## amorphous SiO2 slab bearing 4.1 OH per square nanometer of surface, band of the Si-O stretch of OH bonded to Si (3 modes per cell) at the reacting site before the step O-H* + O-Hf(OH)3* → (O)2Hf(OH)2* + H2O (earlier: HfCl4 binds at O-H and loses Cl as HCl, then H2O replaces the grafted group's Cl with OH, releasing HCl (three times)), 1.5 nm² cell
rev-vdW-DF2 results
remark: not checked against measurements; one small patch, and a learned potential made the glass
infrared intensity per cell for polarization perpendicular to the surface: 62 km/mol

## β-Si3N4(0001) surface terminated with 6.0 NH2 and 6.0 NH per nm², band of the antisymmetric N-H stretch of NH2 bonded to Si (one mode per cell) at the reacting site after the step Ru(chd)(CO)3 → Ru(chd)(CO)2* + CO (chd = 1,3-cyclohexadiene), 1.5 nm² cell
rev-vdW-DF2 results
remark: not checked against measurements; the product may have lower forms
infrared intensity per cell for polarization perpendicular to the surface: 0.5 km/mol